{"compound": "cubic ZnSe", "method": "BLYP", "remark": "of the electrons alone, at long wavelengths", "refractive index": 2.78, "birefringence": 0.000, "observed": "refractive index 2.66 (wavelength given as 500-600 nm)"}